compound; case; theory; remark; reaction threshold energy from thermochemistry at 0 K [eV]
gas-phase reaction e + C₅F₁₂ → CF₃CFCF₂CF₂CF₃ + F⁺ + 2e; parent molecule: perfluoropentane; B2GP-PLYP-D3(BJ)//ωB97X-D3(BJ); this method's mean absolute error is over its lab check's limit; 22.17
gas-phase reaction e + CF₂ClI → CF₂Cl + I⁺ + 2e; -; PBE0-D3(BJ)//ωB97X-D3(BJ); -; 12.36
gas-phase ion-pair formation e⁻ + Si2H5(NiPr2) → SiH3SiH2NCH(CH3)2⁺ (rearranged) + iPr⁻ + e⁻; parent molecule: (diisopropylamino)disilane; B2GP-PLYP-D3(BJ)//ωB97X-D3(BJ); not checked against measurements; 8.27
gas-phase reaction e + C₂F₃Br → CFBrCF + F⁺ + 2e; parent molecule: bromotrifluoroethylene; B2GP-PLYP-D3(BJ)//ωB97X-D3(BJ); this method's mean absolute error is over its lab check's limit; 22.72